DFT (PBEsol) run on tetragonal LaRhAl4Si2 (lanthanum rhodium aluminum silicide) (P4/mmm, tetragonal) finished: formation energy = -0.7 eV per atom
SevenNet-l3i5 (machine-learned potential) run on trigonal NiRhAl2 intermetallic (P3m1, trigonal) finished: formation energy = -0.2 eV per atom
PET-MAD-S 1.6 (machine-learned potential) run on rhombohedral Na2ScInBr6 (sodium scandium indium bromide) (R3, rhombohedral) finished: formation energy = -1.8 eV per atom
rVV10 run on triclinic Ag2Au2Br3Cl5 (P1, triclinic) finished: formation energy = -0.5 eV per atom
HSE06 hybrid DFT run on trigonal CaCu2AgZn2 intermetallic (P-3m1, trigonal) finished: formation energy = -0.1 eV per atom
PET-MAD-S 1.6 (machine-learned potential) run on monoclinic RbK2NaBr4 (rubidium potassium sodium bromide) (P2/m, monoclinic) finished: formation energy = -2.0 eV per atom
r2SCAN meta-GGA run on tetragonal BiSeO (I4/mmm, tetragonal) finished: formation energy = -0.8 eV per atom
PET-MAD-S 1.6 (machine-learned potential) run on orthorhombic NbVN2 (niobium vanadium nitride) (Pmm2, orthorhombic), 3/3 superlattice finished: formation energy = -1.3 eV per atom
HSE06 hybrid DFT run on rhombohedral CoSnCl6 (cobalt tin chloride) (R-3, rhombohedral) (remark: doubtful: it includes the strain energy of another functional's geometry) finished: formation energy = -1.0 eV per atom
HSE06 hybrid DFT run on TiZrNb2Si2 (I4mm) finished: formation energy = -0.7 eV per atom
r2SCAN meta-GGA run on monoclinic Ga2AlB3N2Sb4 (Cm, monoclinic) finished: formation energy = 0.1 eV per atom
HSE06 hybrid DFT run on Sr2GaBiO6 (C2/m) (remark: doubtful: it includes the strain energy of another functional's geometry) finished: formation energy = -2.0 eV per atom
SevenNet-l3i5 (machine-learned potential) run on monoclinic Cs3RbCu2P2 (cesium rubidium copper phosphide) (Pm, monoclinic) (remark: doubtful: it relaxed to a cell whose proportions differ from the given one's by over 8%) finished: formation energy = -0.3 eV per atom
PET-OMat-S (machine-learned potential) run on Sc2GaAlN4 (P2/m) finished: formation energy = -1.3 eV per atom
HSE06 hybrid DFT run on orthorhombic ZnB2O4 (Cccm, orthorhombic) finished: formation energy = -2.0 eV per atom
r2SCAN+rVV10 run on hexagonal Hf3ZrC2N2 (P-6m2, hexagonal) finished: formation energy = -1.5 eV per atom